formula, space group, system, method, remark, result
GaAs, F-43m, "Be on Ga's site at the Ga core of the perfect 60° dislocation, Burgers vector 1/2⟨110⟩, line along ⟨110⟩, glide plane (111), core structure: glide set, with a 5/7 ring and a single period, one defect per 16.0 Å of line", r2SCAN meta-GGA, "this method missed its lab check in Si; includes the potential of a charged line, which depends on the cell", "defect–dislocation binding energy at E_F = E_V + 0.16 eV, positive for attraction 0.27 eV; defect–dislocation binding energy at E_F = E_V + 0.72 eV, positive for attraction 0.27 eV"
Si (silicon), No. 227, "interstitial Na at the perfect screw dislocation, Burgers vector 1/2⟨110⟩, line along ⟨110⟩, core structure: glide set, reconstructed with a double period, one defect per 15.4 Å of line", HSE06 on r²SCAN geometries, "the same calculation in r2SCAN missed its lab check; the clean core has a lower form, which was corrected for", "defect–dislocation interaction energy at defect charge q = +1, with attraction counted as positive 1.36 eV"